* B at the (11-22)[1-100] symmetric tilt grain boundary in hcp Ru, substituting for Ru 1.2 Å from the boundary plane, one solute atom per 0.95 nm²: DFT (r2SCAN) (remark: this method missed its lab check) segregation energy relative to an interstitial site in bulk Ru (negative = favorable segregation) 0.43 eV